Calculated properties

When S_O in baddeleyite (zirconium(IV) oxide) (q = 0, 3-coordinate O site, point group C1) is calculated with PBEsol at r2SCAN's lattice, the interatomic distance d_S–Zr from the defect S, averaged over 2 adjacent Zr atoms is 2.405 Å.

We ran HSE06 at r2SCAN's lattice on S_O in ordered Hf0.5Zr0.5O2 [#7] (polar ortho. phase, Hf and Zr (001) planes stacked alternately, O site of coordination number 3, net charge -1, C1 defect symmetry) and found that its interatomic distance d_S–Zr from the defect S, averaged over 2 adjacent Zr atoms is 2.391 Å.